Computed values

AuCN (gold(I) cyanide) (P6mm, #183) was studied in optB86b-vdW, where its calculated direct gap E_g,dir equals 1.273 eV.